Simulation summary

crystal  space group  system  theory  mean outward shift of the defect site's first shell of neighbours [Å]  largest shift of a host atom [Å]
TaN  P-3m1  neutral N vacancy, cell size N_atoms = 36  r²SCAN  0.033  0.035
NbWSe4  P-6m2  neutral Se on the W site, cell size N_atoms = 24  PBE+D3(BJ)  0.107  0.175
TaC  P3m1  neutral C vacancy (site 1 of 5), cell size N_atoms = 30  PBE  -0.117  0.169
MgZnO2  Cmmm  neutral Zn vacancy, 32-atom cell  PBE  0.251  0.321
WVS4  P-6m2  neutral S vacancy (next to 3 V), 24-atom cell  PBE+D3(BJ)  0.188  0.520
In2O3  R3m  neutral O vacancy (site 2 of 3), cell size N_atoms = 35  r²SCAN  -0.075  0.838
Cd5SeTe4  Cm  neutral Cd vacancy (site 3 of 5), cell size N_atoms = 30  r²SCAN  -0.045  0.297
Zr5CN4  R-3m  neutral Zr vacancy (site 1 of 3), 30-atom cell  PBEsol  0.108  0.118
B1 ScSb  -  neutral Sc on the Sb site, cell size N_atoms = 32  PBE  0.121  0.985
Cu2AlSn  P-6m2  neutral Cu on the Sn site, cell size N_atoms = 32  PBEsol  -0.091  0.091
Na2NiAlF7  Imma  neutral Al vacancy, cell size N_atoms = 44  PBEsol  0.500  0.942
GaAlP2  R3m  neutral P vacancy (next to 1 Al and 3 Ga), cell size N_atoms = 32  r²SCAN  -0.117  0.271